Computed values

[RPBE//r2SCAN+rVV10] Ge(110), with one H on each top Ge atom, after adsorbing 4.4 HCl per nm², removal of one surface atom as GeCl4(g), 1.36 nm² cell (remark: not checked against measurements; a rebuilt layer, which a real surface needn't reach; an upper bound): energy of removal at the most favourable site found, using surface ligands where any are needed = 0.71 eV
[optB88-vdW//rev-vdW-DF2] surface reaction Pt(acetylacetonate)* + O* → Pt* + CH3C(O)2CHC(CH3)O* on Pt(111), acac: acetylacetonate (remark: this method puts whole depositions too far uphill): reaction energy for separately adsorbed reactants and products = 0.91 eV
[r2SCAN with semicore states] In2O3 in the amorphous state, In atom (bonded to 5 O at 2.04 to 2.19 Å), pristine structure from quench run 7 (remark: such values missed their lab check, which had only other elements; a learned potential made the glass): ¹¹⁵In NQCC (C_Q) = -184 MHz
[harmonic transition-state theory on r2SCAN+rVV10//rev-vdW-DF2] reaction Ti(CH3)2Cp2* → Ti(cyclo[CCHCHCHCH])(CH3)2(Cp)* + H* on Si/Ti-terminated Ti5Si3(0001) (remark: the same calculation in rev-vdW-DF2 missed its lab check on barriers; run without spin, with rev-vdW-DF2's change with spin added; the program warned about an electronic state; an adsorbate's ring lies on the surface, and has nearly left its metal; the barrier may be too low, as DFT didn't follow the whole path): log10 of the backward rate constant in site⁻¹ s⁻¹ at 300 °C and unit coverages = -5.3
[r2SCAN+rVV10] HfAl2O5 in the amorphous state, reaction Hf-O + NH3 → Hf-NH2 + H-O of one molecule with one Hf-O bond, 3-bond average, typical sites (remark: this method missed its lab check on reaction energies; a learned potential made the glass; the search is unsure in glasses with a metal; at some sites the attacked bond doesn't fully break): reaction energy relative to the gas-phase molecule and the pristine glass (negative = exothermic) = 1.74 eV
[G0W0@ωB97X-D3(BJ)//ωB97X-D3(BJ)] gaseous RhCl4, name: rhodium tetrachloride (remark: not checked against measurements): electron binding energy of occupied level 7, numbered downward from the highest with degenerate levels taken together = 12.7 eV, electron binding energy of occupied level 8, numbered downward from the highest with degenerate levels taken together = 13.0 eV, electron binding energy of occupied level 9, numbered downward from the highest with degenerate levels taken together = 13.3 eV, electron binding energy of occupied level 10, numbered downward from the highest with degenerate levels taken together = 14.0 eV, electron binding energy of occupied level 11, numbered downward from the highest with degenerate levels taken together = 14.2 eV, electron binding energy of occupied level 12, numbered downward from the highest with degenerate levels taken together = 14.6 eV
[DD-r2SCAN] alpha-Al2O3 (R-3c), Sc on Al's site, net spin 0 μB at charge 0 and 1 μB at charge -1 (remark: such values missed their lab check): vertical emission energy for radiative electron capture at charge state 0 = 0.28 eV, vertical electron photoionization energy of the defect in charge state -1 = 2.74 eV, photon energy of vertical emission on hole capture at charge -1, if radiative = 7.41 eV, vertical photoionization energy for hole emission from charge state 0 = 9.87 eV
[optB86b-vdW on r2SCAN geometries] V2N (P-31m, no. 162), bismuth incorporated on the nitrogen sublattice (Bi_{N}), most favorable crystallographically distinct site (remark: not checked against measurements): defect formation energy of dissolved Bi, chemical potentials set by bulk Bi and N2 = 10.75 eV